Computed values

At the PBEsol level, MgAl3B8 [No. 47] shows an electronic density of states near the Fermi level (within about 0.4 eV) of 0.102 states/eV per atom, a VRH shear modulus G of 105.9 GPa and a Hill-averaged Young's modulus of 267.1 GPa.
According to TPSS, an atomically thin sheet of CdInAlTe4 (remark: doubtful: it includes the strain energy of another functional's geometry) has a formation energy per atom of -0.3 eV/atom.